Calculated properties

According to DFT (LDA), ScRhPtSn [I-4m2] has an atomic volume of 16.2 A^3/atom.
At the DFT (r2SCAN) level, BaNiPF [P4/nmm] shows a D_calc of 5.454 g/cm³, a ⟨d_NN⟩ of 2.434 Å, a cell parameter a of 4.066 Å, a cell parameter along the c axis of 9.061 Å and an average distance from the Ni site to its 4 nearest neighbors of 2.259 Å.
At the DFT (r2SCAN) level, In4NAs3 [R3m] (-0.8% biaxial strain in the (0001) plane) (remark: without LO-TO splitting) shows a maximum zone-center phonon frequency (no LO-TO splitting) of 498 cm^-1.
According to r2SCAN+D3(BJ)-ATM, HgZnTe2 [R3m] has an atomic volume of 31.5 A^3/atom.